Computed values

Crystal; Symmetry; System; Functional; Remark; Result
Zn₂SSe; P3m1; As replacing Se, under +3% of biaxial strain in the (0001) plane, 16.7% As; GGA-PBEsol; doubtful; "net spin magnetic moment per cell 0.448 Bohr magnetons; highest spin moment of any atom 0.091 Bohr magnetons"
ZrPtS₂Se₂; -; Cl replacing Se (next to 1 Pt and 2 Zr) in a sheet, 8.33% Cl; GGA-PBEsol; doubtful; vacuum work function 5.8 eV
In₂SeS; P3̄m1; two-dimensional crystal, 2 layers; PBE0; -; computed electronic band gap 2.6 eV
magnesium zinc oxide (MgZn₃O₄); Cm; neutral vacancy on the O sublattice (site 4 of 8), 32-atom cell, from the pure elements; MACE-MPA-0 (machine-learned potential); -; formation energy E_f 4.8 eV